Calculated properties

Mn3Co4Ge6 (Cmm2) by r2SCAN meta-GGA => plasma frequency ωp 2.71 eV, √⟨v_F²⟩ 3.79 ×10⁵ m/s, electrical resistivity times electron MFP 28.8 ×10⁻¹⁶ Ω m², smallest intraband plasma frequency 1.82 eV, maximum plasma energy ħω_p 3.82 eV, resistivity–mean free path product along the best axis 15.5 ×10⁻¹⁶ Ω m²
C₂₀H₃₆N₆NiS₂ (P1̄, #2) by r2SCAN+rVV10 => volume per atom 8.4 Å^3/atom
Ba2Pd2Zn15 (R-3m) by r2SCAN meta-GGA => formation energy per atom -0.25 eV atom⁻¹
C₁₂H₁₉N₅O₂ (P1̄, #2) by r2SCAN+rVV10 => energy above the convex hull 214 meV per atom, crystal binding energy relative to isolated atoms 4.53 eV atom⁻¹, density 1.49 g cm⁻³
CdNi₂Cl₆ (P3̄1m, #162) by r2SCAN+U+rVV10 => effective mass of electrons in the (001) plane 34 m₀
NiFe2Te2 (Ibam) by r2SCAN+rVV10 => average volume of nickel atoms by Bader partitioning 11.7 Å3, average volume of iron atoms by Bader partitioning 12.4 Å3, average volume of tellurium atoms by Bader partitioning 32.2 Å3
Nb3SiTe6 (Pnma) by r2SCAN+rVV10 => magnetic moment 0.04 μB per atom
NbAuZn4 (P6/mmm) by r2SCAN meta-GGA => volume per atom 15.2 Å^3/atom
La₂Pt₄Ga₃Ge (P4̄m2, #115) by r2SCAN meta-GGA => La 5d orbital occupancy per atom 2.0, centroid of the occupied La 5d PDOS (EF = 0) -2.82 eV, La 4f orbital occupancy per atom 0.2, centroid of the occupied La 4f PDOS (EF = 0) -2.07 eV, Pt 5d orbital occupancy per atom 8.9, centroid of the occupied Pt 5d PDOS (EF = 0) -3.65 eV
CaNi₂Al (P6₃/mmc, #194) by r2SCAN meta-GGA => g(EF) 0.58 per eV per atom
Ca₆LaZn₂ (C2/m, #12) by r2SCAN meta-GGA => K0 23 GPa
Zr4Ti (Ibam) by r2SCAN meta-GGA => imaginary part of the dielectric constant due to interband transitions at 3 eV 19, imaginary part of the dielectric constant due to interband transitions at 5 eV 8.8
Ti₃CuZn₁₂ (P4/mmm, #123) by r2SCAN meta-GGA => K0 113 GPa
BaSrCuO3 (Imm2) by r2SCAN shifted to the HSE06 gap => n(0) 2.19, electronic part of the relative permittivity (εel) 4.79, refractive index at a wavelength of 589 nm 2.38, optical birefringence (λ → ∞) 0.700, birefringence at 589 nm 1.072, E_onset (direct absorption, α = 1/μm) 3.23 eV
MgCu₆Si₂ (P4/mmm, #123) by r2SCAN meta-GGA (remark: metallic, and in good metals electrons carry most of the heat) => Pugh's ratio B/G 4.42, P-wave velocity VP 5.08 km/s, transverse acoustic velocity 2.12 km/s, average acoustic velocity 2.40 km/s, Debye temp. 300 K, κL,min 0.92 W/m-K
Tl₂YPaSe₄ (P2/m, #10) by r2SCAN+rVV10 => magnetic moment 0.00 μB per atom
Mn₂AgZn₉ (P4/mmm, #123) by r2SCAN meta-GGA => volume per atom 14.2 Å^3/atom
NaCdInCl6 (P-31c) by HSE06 hybrid DFT => calculated energy band gap 4.91 eV
Y₃PtIn₅ (P6̄2m, #189) by r2SCAN meta-GGA => In 5p orbital occupancy per atom 2.3, centroid of the occupied In 5p PDOS (EF = 0) -2.89 eV
CsTbSiS₄ (P2₁2₁2₁, #19) by r2SCAN+rVV10 (remark: 4f levels left out) => energy above the convex hull 0.0 meV per atom, density 4.02 g cm⁻³; vs expt.: CsTbSiS4 (orthorhombic): density 3.966 g/cm³ (X-ray density)
CoFe₂F₈ (I4̄2m, #121) by r2SCAN+U => electron effective mass for density of states calculations 48 m₀, Nc at 300 K 8.3e+21 per cm³, energy separation to the next conduction band of the same spin 0.00 eV, effective hole mass for density of states calculations 23 m₀, 300 K effective density of valence-band states NV 2.7e+21 per cm³, splitting between the top valence band and the next same-spin band 0.06 eV
V₃O₄F₂ (C2/m, #12) by r2SCAN+U => magnetic moment 0.33 μB per atom
K₂NpSbSe₄ (P2/m, #10) by r2SCAN+rVV10 => magnetisation μ0M 0.20 T
TaRhB (Cmcm, #63) by r2SCAN meta-GGA => formation energy per atom -0.67 eV atom⁻¹